Calculated properties

| compound | symmetry | functional | atomic volume [A^3/atom] |
|---|---|---|---|
| MgHfZn6 | P4/mmm | PET-OMat-S (machine-learned potential) | 16.5 |